Calculated properties

An oxygen divacancy (Vac_O–Vac_O) in o-hafnia in No. 29 (charge -1, spin 1/2, on the O site with 4 Hf at a mean 2.18 Å and the O site with 4 Hf at a mean 2.18 Å, about C1 symmetry, nucleus: Hf with 6 O at 2.09 to 2.33 Å, 3.39 Å from the atom with the most spin) was studied in r²SCAN on HSE06 geometries (remark: hardly checked against measurements for such a metal; this charge is never the stable one; the electron may be partly the host's own; the orbital term is left out, and may be large; the isotropic part lacks core polarization), where its ¹⁷⁷Hf Fermi contact hyperfine interaction equals -20.7 MHz and its ¹⁷⁷Hf dipolar HFC A_dip (A∥ = A_iso + 2A_dip) equals -1.51 MHz.